First-principles data

HSE06 predicts that the H-Ti pair (H(i)–Ti(Hf)) in polar orthorhombic hafnium oxide (space group Pca21) (charge +2, spin 1/2, about C1 symmetry, nucleus: Hf with 7 O at 2.03 to 2.23 Å, 3.17 Å from the atom with the most spin) (remark: hardly checked against measurements for such a metal; the electron may be partly the host's own; the isotropic part lacks core polarization) has a hafnium-177 hyperfine interaction tensor eigenvalue closest to zero of -6.16 MHz, a principal component of A(¹⁷⁷Hf) with the second-largest magnitude of -6.48 MHz and a ¹⁷⁷Hf HFC principal value Aii (greatest in magnitude) of -6.86 MHz.